crystal	system	theory	remark	result
WOCl3 + Cl channel of gas-phase WOCl4 dissociation	-	CCSD(T)//ωB97X-D3(BJ)	not checked against measurements; some of this molecule's thresholds have a large triples correction	bond dissociation energy at 0 K 2.87 eV
gas-phase reaction InCl2(NEtMe) → InHCl2 + MeN=CHMe	-	ωB97M-V//PBE0-D3(BJ)	not checked against measurements	enthalpy of reaction at 298 K 74.4 kJ/mol; Gibbs free energy of reaction at 298 K and 1 bar 24 kJ/mol; Gibbs free energy of reaction at 500 K and 1 bar -13 kJ/mol; Gibbs free energy of reaction at 700 K and 1 bar -51 kJ/mol
Si40O40N18C10H14 model of amorphous SiOCN with 11 at.% hydrogen	reaction Si-N + H2O → Si-OH + H-N of one molecule with one Si-N bond, for one 1.73 Å Si–N bond chosen for a low-energy transition state, attacked Si bonded to 2 O, 1 N and 1 C, leaving N bonded to 3 Si at 107° and 135° to that bond	r2SCAN+rVV10	this method missed its lab check on reaction energies; the glass is a bond-switching model; the attacked bond doesn't fully break	ΔG of reaction at 25 °C, 1 bar per gas 0.81 eV; ΔG of reaction at 400 °C, 1 bar per gas 1.44 eV; ΔG of reaction at 900 °C, 1 bar per gas 2.25 eV
OH-terminated m-HfO2(-111) (terminal OH: 2.3 nm⁻², bridging OH: 2.3 nm⁻²)	C atom (in C4H10O3P; bonded to 2 H and 2 C; one of 2 alike) of reacted BuPO3H2 (split into C4H10O3P (on Hf) and H (on O)), surface concentration Γ = 0.76 nm⁻²	r2SCAN ΔSCF on r2SCAN+rVV10 geometries	its lab check passed, but had no case like this; other products may be lower	C 1s XPS peak position on a binding-energy scale zeroed at the adsorbate-free surface's vacuum level and calibrated with one measured line 290.47 eV